Calculated properties

crystal	space group	method	atomic volume [Å³ per atom]
trigonal MgLuNi2P2	P-3m1, #164	HSEsol	14.8